Calculated properties

* SiO₂ zeolite TON at 313 K and 8 bar, 10% CF4 in N2, emptied to 0.02 bar: VASP (rev-vdW-DF2) working capacity Δq 0.369 mmol/g